First-principles data

monoclinic calcium zinc arsenide (Ca3Zn2As4) (space group No. 12) was studied in DFT (r2SCAN), where its 46 component of the elastic stiffness tensor in Voigt notation equals 6.6 GPa.

Within DFT (r2SCAN), monoclinic cobalt distannide (CoSn2) (space group No. 12) is found to have a 46 component of the elastic stiffness tensor in Voigt notation of -7.0 GPa.

monoclinic BiCrO4Cl (space group No. 12) was studied in DFT (r2SCAN) (remark: elastically unstable), where its 46 component of the elastic stiffness tensor in Voigt notation equals 4.9 GPa.

Within DFT (r2SCAN), hexagonal Ti4InC2Sb (space group No. 187) is found to have a 11 component of the elastic stiffness tensor in Voigt notation of 264 GPa, a 12 component of the elastic stiffness tensor in Voigt notation of 99.6 GPa, a 13 component of the elastic stiffness tensor in Voigt notation of 68.9 GPa, a 33 component of the elastic stiffness tensor in Voigt notation of 264 GPa and a 44 component of the elastic stiffness tensor in Voigt notation of 91.9 GPa.

Sr3IrGa3 (space group C2/m) was studied in DFT (r2SCAN), where its 11 component of the elastic stiffness tensor in Voigt notation equals 51.3 GPa, its 12 component of the elastic stiffness tensor in Voigt notation equals 30.0 GPa, its 13 component of the elastic stiffness tensor in Voigt notation equals 28.2 GPa, its 22 component of the elastic stiffness tensor in Voigt notation equals 42.5 GPa, its 23 component of the elastic stiffness tensor in Voigt notation equals 47.0 GPa and its 33 component of the elastic stiffness tensor in Voigt notation equals 70.5 GPa.

Within DFT (r2SCAN), monoclinic intermetallic TaMo5 (space group No. 12) is found to have a 46 component of the elastic stiffness tensor in Voigt notation of 0.7 GPa.

monoclinic intermetallic Ca2Ir2GaSn3 (space group No. 8) was studied in DFT (r2SCAN), where its 44 component of the elastic stiffness tensor in Voigt notation equals 75.2 GPa, its 55 component of the elastic stiffness tensor in Voigt notation equals 44.2 GPa, its 66 component of the elastic stiffness tensor in Voigt notation equals 35.8 GPa, its 15 component of the elastic stiffness tensor in Voigt notation equals -2.7 GPa, its 25 component of the elastic stiffness tensor in Voigt notation equals 0.4 GPa and its 35 component of the elastic stiffness tensor in Voigt notation equals -1.7 GPa.

Within DFT (r2SCAN), orthorhombic intermetallic LaCoIn2 (space group No. 63) is found to have a 44 component of the elastic stiffness tensor in Voigt notation of 47.8 GPa, a 55 component of the elastic stiffness tensor in Voigt notation of 56.2 GPa and a 66 component of the elastic stiffness tensor in Voigt notation of 25.6 GPa.

Within DFT (r2SCAN), FeSi-type cobalt monogermanide is found to have a 11 component of the elastic stiffness tensor in Voigt notation of 249 GPa, a 12 component of the elastic stiffness tensor in Voigt notation of 106 GPa and a 44 component of the elastic stiffness tensor in Voigt notation of 93.0 GPa.

orthorhombic Cu3PSe2S2 (space group No. 31) was studied in DFT (r2SCAN), where its 11 component of the elastic stiffness tensor in Voigt notation equals 120 GPa, its 12 component of the elastic stiffness tensor in Voigt notation equals 60.1 GPa, its 13 component of the elastic stiffness tensor in Voigt notation equals 42.7 GPa, its 22 component of the elastic stiffness tensor in Voigt notation equals 126 GPa, its 23 component of the elastic stiffness tensor in Voigt notation equals 50.0 GPa and its 33 component of the elastic stiffness tensor in Voigt notation equals 160 GPa.

cubic intermetallic MgTiAuZn (space group No. 216) was studied in DFT (r2SCAN), where its 11 component of the elastic stiffness tensor in Voigt notation equals 136 GPa, its 12 component of the elastic stiffness tensor in Voigt notation equals 99.9 GPa and its 44 component of the elastic stiffness tensor in Voigt notation equals 77.8 GPa.

orthorhombic intermetallic MnIr3Zn2 (space group No. 65) was studied in DFT (r2SCAN), where its 44 component of the elastic stiffness tensor in Voigt notation equals 145 GPa, its 55 component of the elastic stiffness tensor in Voigt notation equals 142 GPa and its 66 component of the elastic stiffness tensor in Voigt notation equals 60.5 GPa.